Crystal; Case; Method; Remark; log₁₀(P_sat/Pa) at 25 °C; log₁₀(P_sat/Pa) at 150 °C; log₁₀(P_sat/Pa) at 200 °C; log₁₀(P_sat/Pa) at 250 °C; Sublimation point at 1 Torr [K]
solid In2(C5H9O2)2(C4H9)4 (C5H9O2 has SMILES [O-]CC1CCCO1, C4H9 has SMILES [CH2-]C(C)C); molecular crystal, space group P-1, 1 formula unit per primitive cell, hypothetical packing copied from the Al analogue; r2SCAN-D4//rev-vdW-DF2; "the same calculation in rev-vdW-DF2 missed its lab check on differences between like compounds; melting and decomposition are ignored; this method overstates metal-organics' vapor pressures, on average over tenfold"; -5.1; 2.4; 4.3; 5.8; 417